Computed values

When an In atom (bonded to 6 O; 3.82 Å from the defect) at an O vacancy (charge +2; the missing O was bonded to 1 In and 4 Zn; nearest metals Zn at 2.0 Å, Zn at 2.0 Å, In at 2.3 Å, Zn at 2.8 Å and Zn at 2.9 Å) in amorphous In-Zn oxide (In:Zn = 1:3) is calculated with r2SCAN (remark: such values missed their lab check, which had only other elements; a learned potential made the glass; the sign means little, as η is near 1), the C_Q (e²qQ/h) of ¹¹⁵In is 203 MHz and the quadrupolar asymmetry is 0.93. When an In atom (bonded to 6 O at 2.05 to 2.48 Å) in amorphous In-Ga-Zn oxide (In:Ga:Zn = 3:1:2) (defect-free, quenched sample 5) is calculated with r2SCAN with semicore states (remark: such values missed their lab check, which had only other elements; a learned potential made the glass), the C_Q (e²qQ/h) of ¹¹⁵In is -297 MHz. We ran LAK on r2SCAN geometries on an In atom (bonded to 5 O; to 6 O without the defect; 2.49 Å from the defect) at an O vacancy holding one H (charge +1; as H on metal; the missing O was bonded to 2 In, 1 Ga and 1 Zn; nearest metals Ga at 1.8 Å, Zn at 2.0 Å, In at 2.5 Å, In at 3.1 Å and In at 3.7 Å) in amorphous InGaZnO4 of low density (5.24 g/cm³) (remark: such values missed their lab check, which had only other elements; a learned potential made the glass) and found that its C_Q (e²qQ/h) of ¹¹⁵In is -275 MHz. When an In atom (bonded to 5 O at 2.04 to 2.22 Å) in a-In-Ga-O (cation ratio In:Ga = 3:1) (defect-free quenched configuration #1) is calculated with LAK on r2SCAN geometries (remark: such values missed their lab check, which had only other elements; a learned potential made the glass), the C_Q (e²qQ/h) of ¹¹⁵In is -202 MHz. When an In atom (bonded to 6 O; 3.97 Å from the defect) at an O vacancy holding one H (charge +1; as H on metal; the missing O was bonded to 2 In and 1 Ga; nearest metals In at 1.8 Å, In at 2.0 Å, Ga at 2.8 Å, In at 3.6 Å and Ga at 3.7 Å) in amorphous In-Ga oxide (In:Ga = 1:1) is calculated with HSE06 on r2SCAN geometries (remark: such values missed their lab check, which had only other elements; a learned potential made the glass; includes a lasting rearrangement of the glass), the C_Q (e²qQ/h) of ¹¹⁵In is 250 MHz. When an In atom (bonded to 5 O; 2.73 Å from the defect) at an O vacancy holding two H (charge +2; as one H on metal and a hydroxyl; the missing O was bonded to 3 In and 1 Zn; nearest metals Zn at 1.9 Å, In at 2.2 Å, In at 2.2 Å, In at 2.7 Å and Zn at 3.3 Å) in a-In-Zn-O (cation ratio In:Zn = 1:1) is calculated with LAK on r2SCAN geometries (remark: such values missed their lab check, which had only other elements; a learned potential made the glass; the structure isn't a minimum in HSE06), the C_Q (e²qQ/h) of ¹¹⁵In is -258 MHz. When an In atom (bonded to 6 O at 2.15 to 2.23 Å) in amorphous indium gallium zinc oxide with an atomic ratio of In:Ga:Zn = 2:1:1 (defect-free quenched configuration #1) is calculated with HSE06 on r2SCAN geometries (remark: such values missed their lab check, which had only other elements; a learned potential made the glass; the sign means little, as η is near 1), the C_Q (e²qQ/h) of ¹¹⁵In is -65 MHz. When an In atom (bonded to 5 O at 2.07 to 2.27 Å) in amorphous In-Ga-Zn oxide (In:Ga:Zn = 2:2:1) (defect-free, quenched sample 6) is calculated with r2SCAN with semicore states (remark: such values missed their lab check, which had only other elements; a learned potential made the glass), the C_Q (e²qQ/h) of ¹¹⁵In is -183 MHz.